Simulation summary

[rev-vdW-DF2] chd adsorbed on Ru(0001) precovered with 1.9 (Cp) per nm², 1.59 nm² cell, chd: 1,3-cyclohexadiene: q_ads (Bader) = -0.43 e, work function shift upon adsorption = -0.34 eV, wavenumber of the stiffest harmonic adsorbate mode = 3044 cm-1
[HSE] β-Si3N4 (P63/m), B on Si's site next to Mg on Si's site, charge -2, spin 1/2, about Cs symmetry, nucleus: Si with 4 N at 1.72 to 1.74 Å, 3.36 Å from the atom with the most spin, mean of 2 alike: ∫(ρ↑ − ρ↓) dV over the atom's Voronoi cell = 0.000 electrons
[PBEsol at r²SCAN's lattice] HfO2 (Pca21), N on O's site next to Zr on Hf's site, charge +1, at a 3-fold site of O, C1 symmetry, local vibrational mode: the only one (remark: its lab check passed, but had no case like this; the structure may be metastable in r2SCAN; may lie within the host's longitudinal optical band): harmonic vibrational frequency = 809 cm-1
[HSE06 (partly with r²SCAN force constants) + T-matrix and Boltzmann transport] AlN, Pt interstitial (Pt_i), neutral, 1e20 defects/cm³, averaged over directions (remark: the same calculation in r2SCAN missed its lab check): loss of lattice thermal conductivity (LTC) at 300 K = 77 %, defect contribution to the thermal resistivity at 300 K = 10 m K/kW
[HSE] wurtzite GaN (P63mc), Fe on Ga's site next to Mg on Ga's site, charge -1, spin 5/2, about Cs symmetry, nucleus: N with 2 Ga at 1.91 Å, 1 Fe at 1.92 Å and 1 Mg at 2.04 Å, 1.92 Å from the atom with the most spin: ¹⁴N HFC principal value Aii (lowest in magnitude) = 3.80 MHz, principal component of A(¹⁴N) with the second-largest magnitude = 4.93 MHz, principal ¹⁴N hyperfine coupling constant of largest magnitude = 6.85 MHz, part of the ¹⁴N hyperfine constant a_iso due to core-electron spin polarization = -2.00 MHz
[r²SCAN] non-crystalline In–Ga–Zn oxide with [In]:[Ga]:[Zn] = 3:2:1, O atom (bonded to 2 In and 1 Ga; 2.75 Å from the defect) at an O vacancy holding two H (charge 0; as two H on metals; the missing O was bonded to 3 In and 1 Ga; nearest metals In at 2.1 Å, Ga at 2.2 Å, In at 2.4 Å, In at 2.4 Å and Ga at 3.7 Å) (remark: not checked against measurements; a learned potential made the glass; with the core hole its sign may differ): initial-state oxygen 1s core-electron binding energy minus its mean value in the film without defects = -0.94 eV, defect-induced initial-state shift in the O 1s binding energy of the same atom = -0.31 eV
[PBE0-D3(BJ)/SMD//B3LYP-D4] Si–N bond scission by aqueous HF/HCl in the SiN_x model cluster Si(OH)2F-NHSiH3, 3 further explicit waters, etchant at 1 mol/L, its parts already together, associative path (remark: this method missed its lab check; the change with temperature is unreliable; ωB97M-V's Si-N barriers are far below those from measured etch rates): log10 of the pseudo-first-order Eyring rate constant per bond in s⁻¹ at 80 °C and 1 mol/L preassociated etchant = 6.4
[LAK with a full core hole on r²SCAN geometries] amorphous In-Ga-O with In:Ga = 2:1, O atom (neighbours Ga at 1.97 Å (which has 4 O), In at 2.17 Å (5 O), In at 2.22 Å (6 O), In at 2.24 Å (5 O); 2.65 Å from the defect) at an O vacancy (charge 0; the missing O was bonded to 4 In; nearest metals In at 1.8 Å, In at 1.9 Å, In at 2.4 Å, In at 2.5 Å and Ga at 3.5 Å) (remark: such values missed their lab check; a learned potential made the glass): oxygen K-edge absorption threshold shift ΔE relative to the same atom in the absence of the defect = -0.19 eV, O K-edge absorption centroid shift relative to the same atom without the defect = -0.19 eV
[RPBE on rescaled PBEsol geometries] Ti (P63/mmc), close-packed steps (A and B in turn) on the (0001) surface, unreconstructed, one layer high (remark: the same calculation in r2SCAN+rVV10 missed its lab check): isolated-step energy per unit length (extrapolated from terrace widths of 5.0 to 13.8 Å) = 64.9 meV/Å
[r²SCAN+rVV10//rev-vdW-DF2] SiBr3Cl adsorbate on the Si termination of HfSi(210) (axis convention b < c < a) (remark: the same calculation in rev-vdW-DF2 missed its lab check on binding energies): harmonic-oscillator adsorption free energy at 10 Pa, 200 °C = 0.43 eV, harmonic-oscillator adsorption free energy at 10 Pa, 300 °C = 0.69 eV, harmonic-oscillator adsorption free energy at 10 Pa, 400 °C = 0.94 eV
[LAK ΔSCF on r²SCAN geometries] Ga2O3 in the amorphous phase, Ga atom (with a share of the trapped electrons; neighbours O at 1.88, 1.89 and 1.93 Å; nearest metal Ga at 2.45 Å; 5.11 Å from the defect) at interstitial H (charge -1; as a hydroxyl; nearest metals Ga at 2.3 Å, Ga at 2.5 Å, Ga at 2.7 Å, Ga at 2.8 Å and Ga at 3.0 Å) (remark: not checked against measurements; a learned potential made the glass; metals trap two of the electrons; includes a lasting rearrangement of the glass; without the cell's charged background, about 0.2 eV higher per unit of positive charge): Ga 2p XPS binding energy shift vs. the mean over Ga atoms in the defect-free film = -0.58 eV
[r²SCAN ΔSCF on r²SCAN+rVV10 geometries] dried a-SiO2 with strained, exposed Si atoms and 1.4 free OH groups per nm², Al atom (bonded to 3 C, and to O of the surface) of intact adsorbed AlEt3, coverage 0.69 per nm² (remark: its lab check passed, but had no case like this; one small patch, and a learned potential made the glass; the surface is metastable, as it has a lower form; its calibration, in a metal, may not carry over; at best metastable, as a reacted form is lower): Al 2p3/2 core-level binding energy (CLBE, from the surface's pre-adsorption vacuum level, aligned to one measured peak) = 77.65 eV
[collision-limit rate theory on ωB97M-V//ωB97X-D3(BJ)] homogeneous gas-phase protolytic reaction between ScHCl2 and H2 producing ScH2Cl and HCl (remark: this method missed its lab check on rates; no saddle was found, and the real rate may be far lower): log10 of the upper-bound bimolecular rate constant in cm³/(molecule·s) at 100 °C (high-pressure limit) = -37.7, log10 of the upper-bound bimolecular rate constant in cm³/(molecule·s) at 200 °C (high-pressure limit) = -31.4, log10 of the upper-bound bimolecular rate constant in cm³/(molecule·s) at 300 °C (high-pressure limit) = -27.3, log10 of the upper-bound bimolecular rate constant in cm³/(molecule·s) at 400 °C (high-pressure limit) = -24.4
[rev-vdW-DF2] bare wurtzite ZnO(10-10), ordered monolayer of the carboxylic acid C12H22O2 (R-COOH → RCOO* + H*, R = undec-10-enyl, H* on a surface anion), 2.98 molecules per nm², 1 per cell (remark: this kind of calculation missed its lab check; such tilts were far too large): chain tilt angle from the surface normal = 57 °
[r²SCAN] F-doped amorphous In-Zn-O (one F_O, In:Zn = 1:5), at an O site originally bonded to Zn at 2.00 Å, Zn at 2.11 Å, In at 2.15 Å, In at 2.21 Å (remark: a learned potential made the glass; not checked against measurements; one site in one model): Fermi level, counted upwards from the conduction band minimum, at which the ion takes two electrons and parts into a neutral O vacancy and a distant ion (charge +1) = 0.90 eV
[GGA-PBEsol] Al2Ti (Cmmm), antisite disorder, long-range order parameter 0.74, where 1 is ordered and 0 random, begun with parallel moments (remark: relaxed without spin): ρ = 3.56 g/cm^3, ΔV/V0 vs. the defect-free crystal with equal site count (uncertainty ≥ 0.5 percentage points) = 1.7 %
[r²SCAN] NiSi (Pnma), pair of substitutional As on the Si site and off-centre substitutional O on the Ni site, MnP type structure, 96-site supercell: As–O interatomic distance (most energetically favourable geometry identified) = 2.91 angstrom
[GGA-PBEsol] amorphous InGaZnO4 with 6.9 OH per nm², band of the O-H stretch of hydrogen-bonded OH bonded to Ga and In (one mode per cell) at the reacting site after the step O-MoO2Cl* + H2O → O-MoO2(OH)* + HCl (earlier: MoO2Cl2 binds at O-H and loses Cl as HCl), 1.2 nm² cell (remark: not checked against measurements; one small patch, and a learned potential made the glass; the product may have lower forms; rough, from few k-points): per-cell infrared absorption intensity summed over x and y in the surface plane = 520 km/mol
[r²SCAN+rVV10] a shorted capacitor of polar (Pca21) HfO2 (111) between Ru(0001) electrodes, 6 cation planes thick, hcp Ru strained to fit the film, abrupt single-domain model, polarization counted from cubic fluorite, with 1/2 O removed for each outermost cation at its top interface, at the top electrode (remark: this method missed its lab check; includes any change in the interface's bonding): electron barrier change ΔΦn upon polarization switching (away from the electrode minus toward it) = 0.10 eV, effective screening length of the metal–ferroelectric interface = 0.013 angstrom
[r²SCAN+rVV10] hydroxylated (0001) surface of α-Al2O3 at a bridging OH coverage of 15.3 nm⁻², band of the Hf-O stretch of OH bonded to Hf (mixed with the motion of the slab's own bonds; 3 modes per cell) at the reacting site before the step O-H* + O-Hf(OH)3* → (O)2Hf(OH)2* + H2O (earlier: HfCl4 binds at O-H and loses Cl as HCl, then H2O replaces the grafted group's Cl with OH, releasing HCl (three times)), 1.4 nm² cell (remark: such values missed their lab check in r2SCAN+rVV10; less sure, as it couples to atoms that were held): intensity-weighted average harmonic wavenumber = 592 cm-1, ω_harm (D in place of H) = 553 cm-1
[r²SCAN+rVV10] sodium and yttrium co-doped ZnO, hexagonal BN-like polymorph with planarity enforced, 4.17% and 4.17% of cation sites respectively, stress-free, one quasi-random Zn44Na2Y2O48 cell: unit-cell volume per cation site = 23.01 Å3, axial ratio c/a = 1.297
[ωB97M-V/SMD//B3LYP-D4] the aqueous cleavage of the Sc-O bond of Sc(OH)F(H2O)-OSc(OH)2(H2O) (a cluster model of Sc2O3) by HCl, 3 further explicit waters, etchant at 1 mol/L, its parts already together, a path on which the metal first binds the new group (remark: this method missed its lab check; includes the metal's uptake of water; the metal may hold too few waters; forms with a further bridge, which can be much lower, were left out): electronic energy of the first transition state (Sc-Cl bond formation) relative to the separated reactants = -189.6 kJ/mol, reaction intermediate electronic energy (bond not yet cleaved, incoming non-water group coordinated to the metal, zero at infinitely separated reactants) = -213.9 kJ/mol, ΔE(TS2, Sc–O cleavage) relative to separated reactants = -163.2 kJ/mol
[r²SCAN+rVV10//rev-vdW-DF2] CH3CH2OH* dissociation into CH2CH2OH* + H* on the Rh(111) surface at an acac coverage of 1.9 nm⁻², 1.57 nm² cell, acac: acetylacetonate (remark: not checked against measurements; the slab's lower magnetic state isn't used): energy change of the surface reaction, each species adsorbed on its own = -0.08 eV
[r²SCAN+rVV10] bare (11-20) face of AlN, neutral Sn atom on Al's site, 1.07 nm² cell (remark: this method missed its lab check; the reference has a trapped carrier, so it depends on that one's depth): ΔE_seg from layer 5 to the surface layer (negative = favourable) = -3.15 eV, segregation energy from the fifth atomic layer to the second atomic layer (negative if favourable) = -0.74 eV, segregation energy from the fifth atomic layer to the third atomic layer, negative if favourable = -0.60 eV, segregation energy from the fifth atomic layer to the fourth atomic layer (negative if favourable) = -0.16 eV
[HISS] 4H-SiC (P63mc), Cl on C's site next to a vacancy of Si, on the hexagonal site of C and the quasi-cubic site of Si, net spin 1 μB at charge 0 and 0 μB at charge -1 (remark: this method missed its lab check): (0/-) acceptor level above the valence band = 2.30 eV, (0/-) acceptor level below the conduction band = 1.38 eV
[DD-PBE0 on HSE06 geometries] GaP, substitutional Ti on the Ga site (TiGa), charge 0, spin 1/2, about D2 symmetry, nucleus: P with 3 Ga at 2.35 to 2.37 Å and 1 Ti at 2.42 Å, 2.42 Å from the atom with the most spin, mean of 4 alike (remark: the isotropic part lacks core polarization): A_iso(³¹P) = -47.4 MHz, anisotropic part of the ³¹P hyperfine tensor, (A∥ − a_iso)/2 = -3.12 MHz
[ωB97M-V/C-PCM//B3LYP-D4] aqueous oxidation of the Si-Si bond of SiH2-SiH2 in the ring SiH2(SiH2)4 (a cluster model of amorphous silicon) by peracetic acid, 3 further explicit waters, etchant at 1 mol/L, multistep oxidation (remark: this method missed its lab check; the change with temperature is unreliable): log10 of the pseudo-first-order Eyring rate constant per bond in s⁻¹ at 80 °C and 1 mol/L etchant = -6.3
[rev-vdW-DF2] dissociation of TaH3* into TaH2* and H* on N-terminated ε-TaN(10-11): Ta–H distance in the transition state, breaking bond = 2.75 angstrom, ν_imag of the transition state (magnitude, slab frozen) = 551 cm-1, net adsorbate charge at the transition state from Bader analysis = -0.01 e, change in forward activation energy on including zero-point energy = -0.05 eV
[RPBE//rev-vdW-DF2] surface reaction HCOOH_ads → COOH_ads + H_ads on Mo(110) with 2.7 × 10¹⁴ cm⁻² of preadsorbed CH2CHCH2, 1.12 nm² cell (remark: the barrier may be far too high, as the path may not begin at the reactant's lowest pose): forward activation barrier from the adsorbed reactant = 0.27 eV
[HSE] HfSiO4 (I41/amd), B on Si's site next to F on O's site, charge +1, spin 1/2, about Cs symmetry, nucleus: O with 1 B at 1.35 Å and 2 Hf at 2.19 to 2.31 Å, 2.41 Å from the atom with the most spin, mean of 2 alike: site-projected net spin of p character (PAW sphere) = 0.063 electrons
[PBEsol on rescaled r²SCAN geometries] Si2V (P6_222), O interstitial (O_i), another low site, O next to 2 Si and 1 V, 1.39 Å from the nearest ideal Si site (remark: not checked against measurements): ΔE without ZPE vs. the lowest-energy r2SCAN site (O next to 2 Si and 2 V) = 0.14 eV
[r²SCAN on HSE06 geometries] cubic O3Y2, Al–H complex (Al_Y–H_i), charge +2, spin 1/2, on the Y site with 6 O at a mean 2.28 Å, about C1 symmetry, nucleus: O with 4 Y at 2.23 to 2.38 Å, 2.75 Å from the atom with the most spin: ∫(ρ↑ − ρ↓) dV over the atom's Voronoi cell = 0.102 electrons